Calculated properties

formula; symmetry; case; method; V/N [Å3/atom]
rhombohedral ScZn2SbO6; R3; +2.4% uniaxial strain along [0001]; r²SCAN; 11.2